Simulation summary

Crystal, Space group, System, Method, Result
gallium aluminum nitride (Ga6AlN7), "I-4m2, tetragonal", -, r2SCAN, cell parameter a 3.169 Å; c-axis length 31.33 Å
La2Zn2AsSbO2, "P4mm, tetragonal", "Al substitutional on Zn, 1 in every 8 substituted", r2SCAN, cell parameter a 4.192 Å; c-axis length 9.242 Å; average of the 8 shortest interatomic distances from the doping site 2.810 Å; ΔV/V (per-atom volumes) 0.305 %
Cd3ZnS3Se, "Amm2, orthorhombic", -, r2SCAN, cell parameter a 4.099 Å; b-axis lattice constant 8.243 Å; c-axis length 11.67 Å
intermetallic MgPtIn, "I4mm, tetragonal", -, r2SCAN, cell parameter a 3.483 Å; c-axis length 8.851 Å; crystal density 10.34 g/cc; mean nearest-neighbour (NN) spacing 2.795 Å; minimum interatomic distance 2.793 Å
platinum telluride (PtTe), "R-3m, rhombohedral", "Nb substitutional on Pt, 1 in every 14 substituted", r²SCAN+rVV10, cell parameter a 3.979 Å; c-axis length 20.28 Å; average of the 6 shortest interatomic distances from the doping site 2.702 Å; ΔV/V (per-atom volumes) 1.018 %
HfSiC2, "Pmc2_1, orthorhombic", -, HSE06, cell parameter a 3.339 Å; b-axis lattice constant 6.161 Å; c-axis length 4.890 Å
niobium trisulfide-I, -, "Na substitutional on Nb (site 1 of 2), 1 in every 8 substituted", r²SCAN+D3(BJ), cell parameter a 4.993 Å; b-axis lattice constant 6.867 Å; c-axis length 9.083 Å; average of the 8 shortest interatomic distances from the doping site 2.728 Å; ΔV/V (per-atom volumes) 1.334 %
NbIrCo4, F-43m, "Ni substituting for Co, 1 in 16", r2SCAN, cell parameter a 6.669 Å; average of the 6 shortest interatomic distances from the doping site 2.374 Å; ΔV/V (per-atom volumes) -0.195 %
lead mercury sulfide (Pb2HgS3), "C2/m, monoclinic", -, HSE06, cell parameter a 12.49 Å; b-axis lattice constant 6.051 Å; c-axis length 4.248 Å; crystal density 7.569 g/cc; mean nearest-neighbour (NN) spacing 2.578 Å; cell angle beta (conventional cell) 103.6 deg
HgCN2, P21/c, "Cd substituting for Hg, 1 in 8", r²SCAN+rVV10, cell parameter a 5.448 Å; b-axis lattice constant 7.052 Å; c-axis length 6.641 Å; ΔV/V (per-atom volumes) -2.108 %
GeSi2, "Fmmm, orthorhombic", -, PBEsol, cell parameter a 3.890 Å; b-axis lattice constant 9.456 Å; c-axis length 28.77 Å
tetradymite-type Bi2Te2Se, -, "Mg substitutional on Bi, 1 in every 14 substituted", r²SCAN+D3(BJ), cell parameter a 4.273 Å; c-axis length 30.79 Å; average of the 6 shortest interatomic distances from the doping site 2.901 Å; ΔV/V (per-atom volumes) -2.042 %